Q: What does PBEsol on r2SCAN+rVV10 geometries give for the Mo/o-Hf0.5Zr0.5O2/Mo stack in short circuit ((001)-oriented Pca2_1 film, (110)-oriented metal) (8 cation planes thick, ordered alloy, bcc Mo strained to fit the film, abrupt single-domain model, polarization counted from cubic fluorite, with 1/2 O removed and 1/2 N added for each outermost cation at its top interface, polarized away from the top interface) (remark: the same calculation in HSE06 missed its lab check)?
A: The EC − EF at the interface that the polarisation points away from is 1.28 eV, the Φn (P pointing toward the interface) is 1.20 eV, the hole Schottky barrier height with polarization pointing away from the interface is 2.76 eV and the p-type Schottky barrier with polarisation pointing towards the interface is 2.84 eV.

Q: What does PBEsol on rescaled r2SCAN geometries give for a freestanding 1.11 nm thick membrane with (100) surface orientation, made of iridium monosilicide (Pnma) (12 atomic layers thick, Si surface and Ir subsurface layers on each side, 1.00 Å apart before relaxation) (remark: not checked against measurements)?
A: The energy ΔE above the bulk crystalline phase (T = 0 K) is 0.452 eV per atom and the (E − E_bulk)/A at 0 K (A the nominal surface area) is 2.86 J m-2.